Calculated properties

the fragmentation of gaseous SeBr₃⁺ to SeBr₂⁺ and a neutral Br atom was studied in ωB97M-V//ωB97X-D3(BJ) (remark: not checked against measurements), where its dissociation energy at 0 K equals 1.66 eV.